First-principles data

WOCl₂ [C2/m] by DFT-LDA -> theoretical band-gap energy 0.00 eV
NiV₂S₄ [C2/m] by HISS (remark: doubtful: a missing or small moment may come from starting with too little spin, or none) -> theoretical band-gap energy 0.00 eV
HfCuIr₂Co₂Al₂ [P4̄m2], -3% (001) biaxial strain by r2SCAN meta-GGA -> theoretical band-gap energy 0.00 eV
Sn₃Ge₃Si₂ [R3m] by HSE06 hybrid DFT -> theoretical band-gap energy 0.00 eV
Cd2HgZn2Te5 [I-4m2], on the lattice of Mg2HgZn2Te5 by GW (G₀W₀@r²SCAN) -> theoretical band-gap energy 1.60 eV
SnSeO [P3₁], +1% (0001) biaxial strain by B1WC -> theoretical band-gap energy 2.01 eV
UTcC₂ [Pnma], shear strain of +3% between the [001] and [100] directions by HSE06 hybrid DFT -> theoretical band-gap energy 0.00 eV
FeAu2Ga [Fm-3m] by GGA-PBEsol (remark: not the ground state) -> theoretical band-gap energy 0.00 eV